Compound; Space group; System; measured; Theory; Result
wurtzite AlAs; P63mc; on the lattice of GaAs; unstrained AlAs (zincblende, F-43m): bulk modulus = 77.9 GPa; GFN1-xTB (tight binding); bulk elastic modulus 34 GPa
Al4SbAs3; Pmm2; -; -; PBE+D3(BJ); electron effective mass m* 0.20 m₀
WSiC2; Pmn21; +0.75% (010) biaxial strain; -; DFT (PBEsol); "cell length a 3.107 angstrom; b 6.590 angstrom; c-axis lattice parameter 4.523 angstrom; volumetric mass density 8.462 g/cm³; mean distance to the closest neighbouring atom 1.916 angstrom; minimum first-shell distance around C 1.884 angstrom"
Ni (nickel); -; +0.75% (111) biaxial strain; unstrained Ni (fcc, Fm-3m): a = 3.524 Å, density = 8.9 g/cm³ (298 K); DFT (PBEsol); "cell length a 3.473 angstrom; volumetric mass density 9.305 g/cm³; mean distance to the closest neighbouring atom 2.446 angstrom; minimum first-shell distance around Ni 2.446 angstrom; longest Ni bond length in the first coordination shell 2.466 angstrom; perpendicular strain ε⊥ along the (111) normal -0.463 %"